Calculated properties

According to DFT (LDA), KNaTc2Cl12 (R-3m) (remark: doubtful: it includes the strain energy of another functional's geometry) has a mixing enthalpy with respect to R-3m KTcCl6 and R-3m NaTcCl6 of -30.26 meV/atom.